Computed values

Within DFT (PBEsol), HfTaNi6 (P-6m2) (+2% biaxial strain in the (11-20) plane, other dimensions held) is found to have an average DOS within approximately ±0.2 eV of the Fermi level of 0.472 states/eV per atom, a strain energy of 14.56 meV atom⁻¹ and an average of the two in-plane principal stresses (tension taken as positive) of 9.455 GPa.